Calculated properties

A bromine substitutional on oxygen (BrO) in c-In2O3 (overall spin moment 1 μB when the defect charge is +2, 0 μB when it is +1) was studied in DFT-r2SCAN (remark: one charge would lose its carrier to a band), where its mass-weighted displacement ΔQ between charge states +2 and +1 equals 3.69 amu^½ Å and its largest atomic displacement between the +2 and +1 charge states equals 0.24 Å. the intermediate (local minimum) of Sc-O bond breaking in Sc(OH)2(H2O)-OSc(OH)2(H2O) (Sc2O3 cluster model) by HF and H3O⁺ in water (3 further explicit waters, etchant at 1 mol/L, its parts already together, a path on which the metal first binds the new group; at this point: with the bond whole and a new group other than water on the metal) was studied in B3LYP-D4/C-PCM, where its angle of the new bond relative to the bond to the leaving group equals 166 deg.